Simulation summary

When an isolated Ni atom adsorbed on the basal plane of single-layer 1T-SnS2 is calculated with transition-state theory on rev-vdW-DF2 with r2SCAN+rVV10's prefactor (remark: the same calculation in r2SCAN+rVV10 missed its lab check on barriers), the per-path rate constant for hopping in the lowest-barrier direction at 25 °C is 9.2e-12 s⁻¹, the per-path rate constant for hopping in the lowest-barrier direction at 100 °C is 6.3e-07 s⁻¹, the per-path rate constant for hopping in the lowest-barrier direction at 250 °C is 0.21 s⁻¹ and the per-path rate constant for hopping in the lowest-barrier direction at 400 °C is 240 s⁻¹.

When a single Ga atom adsorbed on Pd(111) is calculated with transition-state theory on r2SCAN+rVV10 with PBEsol's prefactor (remark: this method missed its lab check on barriers; the slab's magnetism may be an artefact), the per-path rate constant for hopping in the lowest-barrier direction at 25 °C is 2.5e+09 s⁻¹, the per-path rate constant for hopping in the lowest-barrier direction at 100 °C is 9.9e+09 s⁻¹, the per-path rate constant for hopping in the lowest-barrier direction at 250 °C is 4.8e+10 s⁻¹ and the per-path rate constant for hopping in the lowest-barrier direction at 400 °C is 1.2e+11 s⁻¹.

We ran transition-state theory on rev-vdW-DF2 with r2SCAN+rVV10's prefactor on a single Na adatom on bare TiN(100) (remark: the same calculation in r2SCAN+rVV10 missed its lab check on barriers; the program warned about an electronic state; only a scale, as the barrier is under 3 kT) and found that its per-path rate constant for hopping in the lowest-barrier direction at 100 °C is 1.2e+11 s⁻¹, its per-path rate constant for hopping in the lowest-barrier direction at 250 °C is 2.7e+11 s⁻¹ and its per-path rate constant for hopping in the lowest-barrier direction at 400 °C is 4.3e+11 s⁻¹.

We ran transition-state theory on RPBE with rev-vdW-DF2's prefactor on a single tin adatom on the clean (001) face of tetragonal W2N isostructural with β-Mo2N (remark: the same calculation in r2SCAN+rVV10 missed its lab check on barriers; the surface is metastable, as it has a lower form) and found that its per-path rate constant for hopping in the lowest-barrier direction at 25 °C is 1.2e-07 s⁻¹, its per-path rate constant for hopping in the lowest-barrier direction at 100 °C is 0.00095 s⁻¹, its per-path rate constant for hopping in the lowest-barrier direction at 250 °C is 27 s⁻¹ and its per-path rate constant for hopping in the lowest-barrier direction at 400 °C is 8000 s⁻¹.

We ran transition-state theory on RPBE with r2SCAN+rVV10's prefactor on a single B atom adsorbed on Cu(110) (remark: the same calculation in r2SCAN+rVV10 missed its lab check on barriers; the adatom is metastable, as it's lower once it enters or rearranges the surface) and found that its per-path rate constant for hopping in the lowest-barrier direction at 25 °C is 2.3e+09 s⁻¹, its per-path rate constant for hopping in the lowest-barrier direction at 100 °C is 1.2e+10 s⁻¹, its per-path rate constant for hopping in the lowest-barrier direction at 250 °C is 8.1e+10 s⁻¹ and its per-path rate constant for hopping in the lowest-barrier direction at 400 °C is 2.3e+11 s⁻¹.

When a single Mn atom adsorbed on Nb(110) is calculated with transition-state theory on r2SCAN+rVV10 (remark: this method missed its lab check on barriers), the per-path rate constant for hopping in the lowest-barrier direction at 25 °C is 4.7e+08 s⁻¹, the per-path rate constant for hopping in the lowest-barrier direction at 100 °C is 2.6e+09 s⁻¹, the per-path rate constant for hopping in the lowest-barrier direction at 250 °C is 1.8e+10 s⁻¹ and the per-path rate constant for hopping in the lowest-barrier direction at 400 °C is 5.2e+10 s⁻¹.

When a single Pd adatom on Rh(110) is calculated with transition-state theory on PBEsol (remark: the same calculation in r2SCAN+rVV10 missed its lab check on barriers), the per-path rate constant for hopping in the lowest-barrier direction at 25 °C is 44 s⁻¹, the per-path rate constant for hopping in the lowest-barrier direction at 100 °C is 6000 s⁻¹, the per-path rate constant for hopping in the lowest-barrier direction at 250 °C is 1.6e+06 s⁻¹ and the per-path rate constant for hopping in the lowest-barrier direction at 400 °C is 3.7e+07 s⁻¹.

When a single Re atom adsorbed on Fe(100) is calculated with transition-state theory on RPBE (remark: the same calculation in r2SCAN+rVV10 missed its lab check on barriers), the per-path rate constant for hopping in the lowest-barrier direction at 25 °C is 22000 s⁻¹, the per-path rate constant for hopping in the lowest-barrier direction at 100 °C is 830000 s⁻¹, the per-path rate constant for hopping in the lowest-barrier direction at 250 °C is 5.3e+07 s⁻¹ and the per-path rate constant for hopping in the lowest-barrier direction at 400 °C is 5.3e+08 s⁻¹.

We ran transition-state theory on RPBE on a single P adatom on Zn(0001) (remark: the same calculation in r2SCAN+rVV10 missed its lab check on barriers; the prefactor is assumed, and may be tenfold off) and found that its per-path rate constant for hopping in the lowest-barrier direction at 25 °C is 9.9e+06 s⁻¹, its per-path rate constant for hopping in the lowest-barrier direction at 100 °C is 1.8e+08 s⁻¹, its per-path rate constant for hopping in the lowest-barrier direction at 250 °C is 5.4e+09 s⁻¹ and its per-path rate constant for hopping in the lowest-barrier direction at 400 °C is 3.8e+10 s⁻¹.

We ran transition-state theory on r2SCAN+rVV10 on a single Mn atom adsorbed on Re(0001) (remark: this method missed its lab check on barriers; only a scale, as the barrier is under 3 kT) and found that its per-path rate constant for hopping in the lowest-barrier direction at 250 °C is 1.5e+11 s⁻¹ and its per-path rate constant for hopping in the lowest-barrier direction at 400 °C is 2.6e+11 s⁻¹.

We ran transition-state theory on PBEsol with r2SCAN+rVV10's prefactor on an isolated H atom adsorbed on the basal plane of single-layer 1T-ZrS2 (remark: the same calculation in r2SCAN+rVV10 missed its lab check on barriers) and found that its per-path rate constant for hopping in the lowest-barrier direction at 25 °C is 3.1e+07 s⁻¹, its per-path rate constant for hopping in the lowest-barrier direction at 100 °C is 3.8e+08 s⁻¹, its per-path rate constant for hopping in the lowest-barrier direction at 250 °C is 6.8e+09 s⁻¹ and its per-path rate constant for hopping in the lowest-barrier direction at 400 °C is 3.5e+10 s⁻¹.

When an adsorbed Mn monomer on clean TaN(100) (cubic, distorted) is calculated with transition-state theory on RPBE with rev-vdW-DF2's prefactor (remark: the same calculation in r2SCAN+rVV10 missed its lab check on barriers; a soft, vacancy-free slab, unlike the real crystal), the per-path rate constant for hopping in the lowest-barrier direction at 25 °C is 1.9e+07 s⁻¹, the per-path rate constant for hopping in the lowest-barrier direction at 100 °C is 2e+08 s⁻¹, the per-path rate constant for hopping in the lowest-barrier direction at 250 °C is 2.8e+09 s⁻¹ and the per-path rate constant for hopping in the lowest-barrier direction at 400 °C is 1.2e+10 s⁻¹.